Simulation summary

According to DFT-r2SCAN, a Ga atom (bonded to 4 O at 1.84 to 1.92 Å) in amorphous InGaZnO4 of low density (5.53 g/cm³) (defect-free, quenched sample 7) (remark: such values missed their lab check; a learned potential made the glass; the sign means little, as η is near 1) has a quadrupole coupling C_Q of ⁷¹Ga of 11.9 MHz and a field-gradient asymmetry η of 0.90.